Relaxed structures from a DFT study of Au on Ti's site in TiO2 (P42/mnm)

They can include metastable forms and reference structures, such as a clean host or a free molecule. Learned potentials proposed many of the starting structures, and made any amorphous part.

A periodic cell (AuO96Ti47, net moment 1 μB), relaxed in HSE06:
144
Lattice="0 9.1924 8.8595 9.1924 0 -8.8595 0 9.1924 -8.8595" pbc="T T T"
O 7.774 7.797 -14.761
Ti 9.178 9.211 -14.751
O 8.301 5.493 -13.291
Ti 6.952 6.872 -13.287
O 5.487 8.307 -13.288
O 8.291 10.1 -13.268
Ti 6.942 11.509 -13.288
O 7.789 7.784 -11.813
Ti 4.632 9.194 -11.823
O 6.002 10.595 -11.799
O 7.79 12.382 -11.802
Ti 6.915 11.466 -10.353
O 8.307 5.488 -10.339
Ti 6.913 6.954 -10.333
O 5.495 8.301 -10.339
O 3.698 10.084 -10.336
O 8.3 10.092 -10.329
O 5.487 12.893 -10.329
O 8.293 14.679 -10.336
O 7.789 3.194 -8.869
Ti 4.689 4.611 -8.862
Ti 9.137 4.579 -8.877
O 6.017 5.99 -8.869
O 3.208 7.803 -8.919
O 7.783 7.788 -8.858
O 5.999 10.599 -8.855
O 3.191 12.384 -8.855
O 7.787 12.385 -8.855
Ti 4.601 9.231 -8.841
Ti 9.15 13.78 -8.843
O 8.268 0.922 -7.382
Ti 6.911 2.272 -7.383
O 5.523 3.676 -7.384
O 3.8 5.391 -7.384
O 8.3 5.492 -7.385
Au 2.299 6.894 -7.384
Ti 6.94 6.911 -7.377
O 5.482 8.295 -7.384
O 0.8 8.395 -7.384
O 3.698 10.072 -7.384
O 8.301 10.089 -7.384
Ti 2.248 11.518 -7.387
Ti 6.846 11.539 -7.384
O 5.491 12.894 -7.385
O 8.31 14.684 -7.384
Ti 6.843 16.118 -7.377
O 6 1.403 -5.899
O 3.203 3.175 -5.902
O 7.791 3.193 -5.897
Ti 4.627 4.567 -5.907
O 6.016 5.99 -5.9
O 7.786 7.79 -5.913
Ti 4.632 9.214 -5.924
Ti 9.147 9.233 -5.911
O 1.397 10.613 -5.901
O 5.999 10.599 -5.913
O 3.191 12.383 -5.911
O 7.787 12.387 -5.912
Ti 4.561 13.833 -5.907
Ti 9.176 13.764 -5.926
O 6.002 15.194 -5.91
O 1.389 5.987 -5.849
O 3.208 7.802 -5.848
O 3.704 0.889 -4.428
O 5.504 3.688 -4.406
O 3.712 5.476 -4.431
O 8.302 5.487 -4.429
Ti 2.345 6.852 -4.398
Ti 6.86 6.858 -4.422
O 0.882 8.312 -4.429
O 5.489 8.294 -4.43
O 3.705 10.089 -4.431
O 8.295 10.086 -4.44
Ti 2.352 11.464 -4.442
Ti 6.888 11.507 -4.412
O 0.893 12.906 -4.429
O 5.492 12.895 -4.436
O 3.707 14.684 -4.436
O 3.192 3.19 -2.952
O 6.003 6.002 -2.955
O 7.79 7.785 -2.956
Ti 9.158 9.121 -2.951
Ti 0.072 9.2 -2.961
O 1.41 10.595 -2.953
O 6.003 10.595 -2.966
O 3.19 12.384 -2.955
O 7.789 12.384 -2.969
Ti 0.044 13.797 -2.962
Ti 4.654 13.816 -2.965
O 1.405 15.193 -2.961
O 6.002 15.193 -2.957
O 3.193 16.978 -2.964
Ti 4.572 4.514 -2.943
Ti 0.006 4.561 -2.942
O 1.408 5.998 -2.945
O 3.194 7.786 -2.947
Ti 4.593 9.147 -2.944
Ti 2.28 2.237 -1.484
O 0.886 3.702 -1.481
O 3.699 5.484 -1.473
Ti 6.879 6.839 -1.465
Ti 2.272 6.86 -1.455
O 0.895 8.3 -1.473
O 5.48 8.296 -1.48
O 3.708 10.082 -1.48
O 8.283 10.094 -1.5
Ti 6.875 11.443 -1.478
Ti 2.322 11.552 -1.492
O 0.9 12.898 -1.48
O 5.503 12.881 -1.503
O 3.717 14.676 -1.48
Ti 2.342 16.044 -1.511
O 0.878 17.503 -1.479
O 1.388 15.18 -0.061
O 1.395 1.42 -0.006
Ti 4.544 4.574 -0.006
O 1.405 6.003 0.002
O 6.001 6.002 0.003
O 3.189 7.79 0.001
O 7.771 7.796 -0.007
Ti 4.554 9.191 -0.016
Ti 9.152 9.166 -0.022
Ti 0.041 9.264 0
O 1.403 10.601 0.003
O 6.001 10.594 -0.01
O 3.201 12.368 -0.007
O 0.89 3.703 1.477
O 3.702 5.489 1.477
Ti 2.254 6.931 1.477
O 0.894 8.302 1.474
O 5.487 8.299 1.477
O 3.705 10.089 1.473
Ti 2.344 11.511 1.47
O 0.903 12.909 1.476
O 1.402 6.004 2.949
O 3.188 7.791 2.95
Ti 0.018 4.609 2.97
Ti 4.627 9.222 2.972
O 1.403 10.601 2.951
Ti 2.302 6.952 4.408
O 0.894 8.3 4.425
Ti 2.263 11.464 4.418
O 0.894 12.891 4.429
O 1.409 10.597 5.904

A periodic cell (AuO96Ti47, net moment 1 μB), relaxed in HSE06:
144
Lattice="0 9.1924 8.8595 9.1924 0 -8.8595 0 9.1924 -8.8595" pbc="T T T"
O 7.788 7.778 -14.752
Ti 9.117 9.179 -14.717
O 5.503 8.307 -13.294
O 8.291 10.096 -13.255
Ti 9.188 4.529 -11.827
O 7.788 7.783 -11.806
Ti 4.584 9.111 -11.815
O 5.997 10.61 -11.803
O 7.778 12.389 -11.806
Ti 6.852 11.465 -10.364
O 8.294 5.483 -10.332
Ti 6.942 6.939 -10.335
O 5.49 8.298 -10.336
O 3.701 10.079 -10.344
O 8.299 10.089 -10.329
O 5.486 12.901 -10.333
O 8.306 14.684 -10.342
O 7.792 3.18 -8.855
Ti 4.61 4.604 -8.862
Ti 9.156 4.626 -8.864
O 5.995 5.998 -8.859
O 3.177 7.789 -8.868
O 7.782 7.785 -8.862
Ti 4.585 9.26 -8.872
O 5.993 10.596 -8.862
O 7.789 12.39 -8.852
Ti 4.621 13.791 -8.865
Ti 9.135 13.794 -8.869
O 6.003 15.198 -8.853
Ti 6.899 2.34 -7.396
O 5.474 3.719 -7.378
O 3.697 5.499 -7.387
O 8.3 5.485 -7.39
Ti 2.348 6.927 -7.409
Ti 6.822 6.896 -7.394
O 5.483 8.293 -7.385
O 3.706 10.086 -7.384
O 8.3 10.084 -7.391
Ti 6.942 11.516 -7.377
O 5.492 12.891 -7.39
O 8.297 14.679 -7.383
Ti 6.828 16.057 -7.375
O 0.897 8.306 -7.33
Ti 2.248 11.476 -7.349
O 8.218 0.981 -7.177
O 5.959 1.436 -5.879
O 3.192 3.196 -5.908
O 7.758 3.239 -5.877
Ti 4.542 4.567 -5.903
O 1.398 6.01 -5.905
O 6 6.002 -5.909
O 3.183 7.793 -5.906
O 7.786 7.784 -5.914
Ti 9.158 9.14 -5.931
Ti 4.638 9.229 -5.905
O 1.417 10.598 -5.898
O 6.001 10.592 -5.911
O 3.197 12.38 -5.906
O 7.783 12.374 -5.911
Ti 4.578 13.725 -5.906
O 6.003 15.191 -5.905
Ti 6.927 6.835 -4.451
O 8.303 10.079 -4.459
Ti 2.337 16.083 -4.46
Ti 6.892 2.357 -4.408
O 0.893 3.708 -4.433
O 5.476 3.718 -4.423
O 3.697 5.497 -4.428
O 8.307 5.501 -4.427
Ti 2.3 6.953 -4.428
O 0.892 8.305 -4.403
O 5.485 8.3 -4.432
O 3.706 10.086 -4.429
Ti 2.313 11.449 -4.41
Ti 6.937 11.49 -4.436
O 0.887 12.881 -4.436
O 5.497 12.886 -4.434
O 3.718 14.665 -4.44
O 8.299 14.68 -4.429
Ti 6.911 16.063 -4.429
O 3.193 3.193 -2.956
Ti 4.592 4.641 -2.959
O 6 5.999 -2.957
O 3.19 7.788 -2.952
O 7.777 7.783 -2.962
Ti 4.627 9.145 -2.958
O 6.008 10.589 -2.953
O 3.195 12.378 -2.951
O 7.796 12.374 -2.961
Ti 0.069 13.768 -2.952
Ti 4.639 13.821 -2.964
O 1.436 15.142 -2.981
O 6.001 15.187 -2.956
O 3.236 16.947 -2.987
O 1.405 6.004 -2.949
Ti 0.018 9.237 -2.928
O 1.409 10.595 -2.948
O 0.977 17.405 -1.686
Ti 2.343 2.366 -1.478
O 0.896 3.704 -1.484
O 3.701 5.491 -1.473
Ti 2.246 6.842 -1.493
Ti 6.932 6.933 -1.522
O 0.893 8.299 -1.468
O 5.487 8.294 -1.481
O 3.709 10.089 -1.47
O 8.297 10.079 -1.532
Ti 6.831 11.449 -1.46
Ti 2.368 11.524 -1.468
O 0.895 12.896 -1.473
O 5.497 12.886 -1.474
O 3.72 14.666 -1.485
Ti 2.28 16.03 -1.47
Au 0.001 0 -0.001
O 1.413 1.415 -0.001
O 3.184 3.185 -0.006
O 1.403 5.992 -0.007
O 3.196 7.785 0.003
O 7.779 7.777 -0.002
Ti 0.028 9.198 0.002
Ti 4.52 9.161 0.009
O 1.406 10.599 0.003
O 6.018 10.597 0.007
O 3.194 12.388 -0.001
O 1.402 15.208 -0.006
O 0.886 3.696 1.485
O 3.705 5.48 1.474
Ti 2.335 6.875 1.493
O 0.892 8.294 1.466
O 5.493 8.304 1.484
O 3.704 10.083 1.471
Ti 2.235 11.492 1.48
O 0.898 12.901 1.476
Ti 0.004 4.592 2.941
O 1.412 5.989 2.944
O 3.193 7.768 2.943
Ti 4.66 9.263 2.948
O 1.409 10.601 2.946
Ti 0.064 13.858 2.95
O 0.904 8.287 4.394
O 3.691 10.077 4.431
Ti 2.314 11.437 4.427
Ti 0.065 9.203 5.857
O 1.405 10.605 5.887

A periodic cell (AuO96Ti47, charge -1), relaxed in HSE06:
144
Lattice="0 9.1924 8.8595 9.1924 0 -8.8595 0 9.1924 -8.8595" pbc="T T T"
O 7.775 7.772 -14.763
Ti 9.175 9.154 -14.774
O 8.302 5.485 -13.29
O 5.489 8.299 -13.288
O 8.298 10.086 -13.28
Ti 6.873 11.457 -13.282
Ti 9.142 4.54 -11.811
O 7.79 7.789 -11.807
Ti 4.533 9.149 -11.814
Ti 9.127 9.161 -11.812
O 6.011 10.603 -11.821
O 7.79 12.382 -11.82
Ti 9.163 13.77 -11.815
Ti 6.836 11.529 -10.35
O 5.497 12.893 -10.363
O 8.299 5.482 -10.334
Ti 6.861 6.829 -10.34
O 5.486 8.297 -10.333
O 3.733 10.103 -10.348
O 8.299 10.083 -10.334
O 8.289 14.656 -10.348
O 7.802 3.174 -8.861
O 6.008 6.001 -8.86
O 3.18 7.797 -8.861
O 7.793 7.791 -8.86
Ti 4.669 9.212 -8.864
Ti 9.105 9.18 -8.858
O 6.003 10.601 -8.864
O 3.272 12.45 -8.861
O 7.786 12.387 -8.859
O 5.942 15.118 -8.86
O 7.606 16.796 -8.858
Ti 6.93 2.361 -7.399
O 5.496 3.699 -7.392
O 3.703 5.491 -7.395
O 8.304 5.489 -7.388
Ti 2.372 6.909 -7.397
Ti 6.878 6.871 -7.379
O 5.493 8.3 -7.391
O 3.733 10.102 -7.374
O 8.3 10.088 -7.387
Ti 2.342 11.518 -7.394
Ti 6.917 11.553 -7.368
O 5.498 12.893 -7.357
O 8.288 14.658 -7.372
Ti 6.863 16.033 -7.401
O 8.283 0.915 -7.314
O 0.917 8.279 -7.316
O 6.001 1.401 -5.904
O 3.193 3.191 -5.92
O 7.794 3.198 -5.913
Ti 4.639 4.614 -5.888
Ti 9.18 4.604 -5.911
O 1.404 5.998 -5.906
O 6 5.998 -5.93
O 3.2 7.79 -5.914
O 7.791 7.789 -5.914
Ti 4.572 9.205 -5.906
O 1.425 10.615 -5.908
O 6.009 10.596 -5.901
O 3.216 12.408 -5.854
O 7.79 12.377 -5.903
Ti 4.6 13.765 -5.904
O 5.977 15.17 -5.854
O 5.498 3.702 -4.457
O 3.703 5.496 -4.457
Ti 2.256 11.482 -4.456
O 3.707 0.892 -4.433
Ti 2.331 2.365 -4.432
O 0.895 3.703 -4.431
O 8.308 5.491 -4.433
Ti 2.256 6.875 -4.425
Ti 6.934 6.959 -4.404
O 0.893 8.297 -4.422
O 5.495 8.305 -4.432
O 3.702 10.077 -4.432
O 8.302 10.087 -4.441
Ti 6.886 11.434 -4.438
O 0.889 12.89 -4.431
O 5.492 12.888 -4.407
O 3.697 14.683 -4.404
Ti 2.284 16.039 -4.435
Ti 6.858 16.091 -4.442
O 3.22 3.221 -3.008
Ti 4.607 4.648 -2.958
O 1.408 6.013 -2.961
O 5.979 5.981 -3.006
O 3.188 7.792 -2.96
O 7.772 7.766 -2.955
Ti 4.576 9.164 -2.957
O 6 10.594 -2.954
O 7.794 12.384 -2.952
Ti 4.555 13.724 -2.969
O 1.406 15.187 -2.953
O 3.195 16.983 -2.952
O 1.408 10.597 -2.948
O 3.196 12.384 -2.938
O 6.004 15.193 -2.941
Ti 2.369 2.337 -1.456
O 0.916 3.731 -1.487
O 3.7 5.499 -1.5
Ti 6.889 6.843 -1.471
Ti 2.251 6.928 -1.492
O 0.895 8.296 -1.477
O 5.466 8.283 -1.484
O 3.704 10.08 -1.474
O 8.281 10.105 -1.55
Ti 2.275 11.423 -1.489
Ti 6.861 11.485 -1.464
O 0.891 12.892 -1.472
O 5.492 12.888 -1.47
O 3.7 14.68 -1.468
Ti 2.303 16.041 -1.462
O 0.917 17.468 -1.547
Au 0.002 0.001 -0.002
O 1.594 1.592 -0.004
Ti 0.072 4.631 -0.002
Ti 4.557 4.647 0.004
O 1.408 6.004 -0.005
O 3.193 7.788 0.001
Ti 4.626 9.171 -0.001
O 1.41 10.598 -0.001
O 6.016 10.582 -0.003
O 3.199 12.385 -0.001
Ti 4.538 13.73 0.001
Ti 0.034 13.756 0
O 1.395 15.202 -0.003
O 0.915 3.732 1.481
O 3.7 5.498 1.499
Ti 2.328 6.959 1.495
O 0.898 8.299 1.476
O 5.468 8.284 1.483
O 3.709 10.085 1.473
Ti 2.282 11.458 1.484
O 0.896 12.896 1.469
O 1.407 10.598 2.941
O 1.406 6.007 2.96
O 3.187 7.788 2.958
Ti 0.023 9.187 2.954
Ti 4.618 9.235 2.952
Ti 0.002 13.835 2.959
O 0.897 8.301 4.417
Ti 0.081 9.253 5.909
O 1.427 10.613 5.906

A periodic cell (AuO96Ti47, charge -1), relaxed in HSE06:
144
Lattice="0 9.1924 8.8595 9.1924 0 -8.8595 0 9.1924 -8.8595" pbc="T T T"
Ti 9.186 9.186 -17.669
Ti 9.164 9.164 -14.793
O 7.794 7.795 -14.744
O 8.305 5.484 -13.291
Ti 6.898 6.893 -13.291
O 5.483 8.305 -13.29
O 8.3 10.102 -13.286
Ti 6.942 11.448 -13.302
O 7.791 7.79 -11.834
Ti 4.648 9.239 -11.818
O 5.994 10.609 -11.822
O 7.787 12.387 -11.811
O 8.314 5.492 -10.351
O 5.492 8.313 -10.351
Ti 6.937 6.928 -10.341
O 3.706 10.091 -10.334
O 8.301 10.087 -10.345
Ti 6.924 11.558 -10.329
O 5.502 12.908 -10.332
O 8.298 14.671 -10.325
O 5.981 5.981 -8.95
Ti 9.172 4.585 -8.869
O 7.782 7.782 -8.911
Ti 4.585 9.17 -8.867
O 6.002 10.601 -8.862
O 3.21 12.402 -8.854
O 7.787 12.38 -8.859
O 7.764 3.228 -8.846
O 3.227 7.764 -8.847
Ti 9.191 9.192 -8.84
O 1.434 10.626 -8.836
O 6.006 15.199 -8.811
O 7.807 17 -8.771
O 5.41 3.582 -7.451
O 3.582 5.411 -7.451
O 8.318 0.903 -7.365
Ti 6.784 2.303 -7.382
O 8.31 5.49 -7.396
Ti 2.304 6.784 -7.381
Ti 6.835 6.837 -7.401
O 0.902 8.319 -7.364
O 5.49 8.31 -7.396
O 3.706 10.084 -7.382
O 8.286 10.073 -7.389
Ti 6.861 11.423 -7.391
Ti 2.27 11.469 -7.385
O 5.488 12.894 -7.376
O 8.297 14.668 -7.37
Ti 6.849 16.054 -7.38
O 5.816 5.817 -6.336
O 7.778 7.778 -5.978
O 6.003 1.403 -5.894
O 3.159 3.159 -5.924
O 7.767 3.205 -5.92
Ti 4.564 4.562 -5.907
Ti 9.163 4.567 -5.924
O 1.402 6.003 -5.895
O 3.205 7.767 -5.92
Ti 4.567 9.173 -5.925
Ti 9.173 9.171 -5.86
O 1.414 10.608 -5.902
O 6.001 10.594 -5.911
O 3.198 12.391 -5.893
O 7.795 12.372 -5.899
Ti 9.144 13.742 -5.902
Ti 4.571 13.761 -5.947
O 5.998 15.191 -5.887
O 3.698 0.898 -4.431
Ti 2.299 2.297 -4.432
O 0.898 3.698 -4.431
O 5.493 3.728 -4.444
O 3.728 5.493 -4.444
O 8.307 5.481 -4.431
Ti 2.26 6.95 -4.444
Au 6.895 6.894 -4.431
O 0.91 8.301 -4.427
O 5.482 8.307 -4.431
O 3.713 10.076 -4.432
O 8.296 10.061 -4.418
Ti 2.304 11.487 -4.431
Ti 6.849 11.536 -4.418
O 0.882 12.906 -4.43
O 5.489 12.879 -4.436
O 3.686 14.681 -4.435
Ti 2.34 16.035 -4.417
O 3.208 3.208 -2.956
Ti 0.064 4.642 -2.957
Ti 4.614 4.617 -3.002
O 1.417 5.993 -2.963
O 3.194 7.788 -2.952
O 1.398 10.59 -2.969
O 3.181 12.373 -2.96
O 7.785 12.386 -2.968
O 5.994 15.186 -2.977
O 3.194 16.978 -2.967
O 6.01 6.011 -2.884
Ti 0.027 9.222 -2.916
Ti 4.631 9.221 -2.934
O 6.021 10.583 -2.942
Ti 0.033 13.807 -2.939
Ti 4.627 13.819 -2.929
O 1.391 15.214 -2.942
O 7.972 7.972 -2.525
Ti 2.331 2.319 -1.474
O 0.898 3.707 -1.474
O 3.715 5.503 -1.473
Ti 2.364 6.931 -1.47
Ti 6.954 6.95 -1.461
O 0.895 8.301 -1.486
O 5.478 8.298 -1.466
O 3.704 10.083 -1.48
Ti 2.324 11.515 -1.478
Ti 7.004 11.485 -1.479
O 0.89 12.896 -1.48
O 5.47 12.886 -1.497
O 3.693 14.662 -1.497
Ti 2.29 16.195 -1.479
O 8.378 10.207 -1.411
O 1.014 17.57 -1.411
Ti 4.601 13.793 -0.053
Ti 4.594 4.597 -0.022
O 1.409 6.002 -0.002
O 3.187 7.787 0
Ti 4.612 9.206 0.009
O 1.386 10.579 -0.008
O 6.024 10.561 -0.016
O 3.162 12.355 -0.026
Ti 0.004 13.812 0.006
O 1.369 15.217 -0.016
O 0.892 3.706 1.477
O 3.701 5.488 1.483
Ti 2.229 6.859 1.469
O 0.88 8.286 1.471
O 5.475 8.297 1.489
O 3.698 10.082 1.472
Ti 2.263 11.469 1.47
O 0.889 12.89 1.472
O 1.402 6.001 2.949
O 3.179 7.795 2.961
Ti 4.537 9.147 2.957
O 1.388 10.58 2.953
O 0.868 8.296 4.442
Ti 0.032 9.226 5.905
O 1.437 10.629 5.921

A periodic cell (AuO96Ti47, charge -2, net moment 1 μB), relaxed in HSE06:
144
Lattice="0 9.1924 8.8595 9.1924 0 -8.8595 0 9.1924 -8.8595" pbc="T T T"
O 7.714 7.713 -14.767
O 8.313 5.492 -13.28
Ti 6.902 6.892 -13.294
O 5.488 8.301 -13.284
Ti 6.933 11.446 -13.318
O 8.249 10.134 -13.112
O 7.773 7.78 -11.806
Ti 4.661 9.211 -11.808
O 5.974 10.604 -11.792
O 7.779 12.41 -11.792
Ti 9.162 13.72 -11.807
O 8.318 5.515 -10.35
Ti 6.896 6.855 -10.351
O 5.491 8.304 -10.34
O 3.7 10.081 -10.335
O 8.298 10.081 -10.286
Ti 6.88 11.497 -10.308
O 5.501 12.885 -10.333
O 8.307 14.688 -10.335
O 7.724 3.298 -8.917
Ti 9.116 4.552 -8.862
O 5.998 6.003 -8.861
O 3.217 7.78 -8.884
Ti 4.54 9.153 -8.865
Ti 9.128 9.172 -8.865
O 6.003 10.6 -8.852
O 7.782 12.38 -8.852
O 7.778 7.785 -8.846
O 8.13 1.062 -7.771
O 0.941 8.251 -7.566
Ti 6.873 2.322 -7.374
O 5.463 3.726 -7.394
O 3.694 5.492 -7.387
O 8.298 5.491 -7.371
Ti 2.25 6.945 -7.354
Ti 6.835 6.887 -7.389
O 5.48 8.292 -7.377
O 3.705 10.083 -7.388
O 8.294 10.088 -7.367
Ti 2.275 11.504 -7.378
Ti 6.907 11.484 -7.413
O 5.495 12.888 -7.38
O 8.301 14.679 -7.389
Ti 6.862 16.084 -7.376
O 6.022 1.4 -5.914
O 3.194 3.193 -5.906
O 7.792 3.17 -5.914
Ti 4.612 4.586 -5.899
O 1.396 6.024 -5.9
O 5.997 5.998 -5.91
O 3.167 7.794 -5.9
O 7.784 7.783 -5.906
Au 0.001 9.19 -5.908
Ti 4.619 9.251 -5.902
O 5.986 10.596 -5.909
O 1.478 10.67 -5.906
O 3.211 12.405 -5.905
O 7.788 12.398 -5.91
Ti 4.626 13.755 -5.904
Ti 9.139 13.763 -5.903
O 5.979 15.172 -5.909
O 3.711 0.898 -4.44
Ti 2.349 2.321 -4.426
O 5.495 3.701 -4.429
O 3.727 5.467 -4.419
O 8.297 5.485 -4.439
Ti 2.313 6.877 -4.441
Ti 6.939 6.921 -4.433
O 5.495 8.3 -4.442
O 3.699 10.071 -4.42
O 8.295 10.092 -4.448
Ti 2.312 11.507 -4.436
Ti 6.925 11.456 -4.406
O 0.891 12.895 -4.424
O 5.486 12.898 -4.429
O 3.698 14.686 -4.433
Ti 2.328 16.05 -4.406
O 1.061 8.131 -4.038
O 3.192 3.187 -2.954
Ti 0.091 4.622 -2.954
Ti 4.657 4.626 -2.964
O 6.003 5.998 -2.952
O 7.786 7.777 -2.968
Ti 4.565 9.103 -2.954
O 5.995 10.613 -2.97
O 7.773 12.389 -2.971
O 1.411 15.194 -2.963
O 3.19 16.975 -2.963
O 1.468 5.893 -2.895
O 3.299 7.723 -2.895
Ti 0.035 9.151 -2.942
O 1.409 10.61 -2.945
O 3.196 12.391 -2.939
Ti 4.592 13.775 -2.943
O 5.992 15.187 -2.939
O 8.287 10.1 -1.555
Ti 2.324 2.313 -1.462
O 0.874 3.675 -1.463
O 3.722 5.472 -1.46
Ti 6.92 6.914 -1.468
O 5.519 8.322 -1.464
O 3.673 10.062 -1.49
Ti 2.296 11.452 -1.484
Ti 6.856 11.53 -1.531
O 0.883 12.889 -1.48
O 5.473 12.909 -1.497
O 3.692 14.69 -1.482
Ti 2.277 16.108 -1.511
O 0.896 17.492 -1.53
Ti 2.303 6.887 -1.428
O 0.907 8.281 -1.4
O 5.894 10.66 -0.058
O 1.418 1.412 -0.009
O 3.201 3.195 -0.016
Ti 4.594 4.616 -0.003
O 1.421 5.993 0.015
O 5.997 5.991 -0.016
O 3.198 7.769 0.015
O 7.782 7.774 -0.01
Ti 4.642 9.27 -0.003
Ti 9.143 9.25 -0.016
O 1.407 10.605 0.013
O 3.187 12.386 -0.004
Ti 0.041 13.845 -0.006
Ti 4.507 13.799 0.022
O 1.412 15.166 -0.025
Ti 2.309 6.884 1.448
O 0.878 3.697 1.464
O 3.706 5.485 1.472
O 0.899 8.289 1.497
O 5.495 8.313 1.464
O 3.698 10.083 1.488
Ti 2.245 11.483 1.476
O 0.895 12.9 1.482
Ti 0.023 4.65 2.948
Ti 0.038 9.163 2.95
Ti 4.544 9.163 2.947
O 1.408 10.6 2.949
O 1.407 5.983 2.955
O 3.209 7.785 2.953
O 0.899 8.295 4.407
O 0.896 12.893 4.416
Ti 0.052 9.232 5.907
O 1.414 10.597 5.89
